{"compound": "CaCu2Si2", "space_group": "I4/mmm", "method": "r²SCAN", "−ε1/ε2 at 555 nm": 0.00, "reflectance at 555 nm [%]": 33, "luminous transmittance in daylight (10 nm film) [%]": 47, "555 nm reflectivity contrast between light polarizations [points]": 6, "second-highest principal plasma energy divided by the highest": 0.85}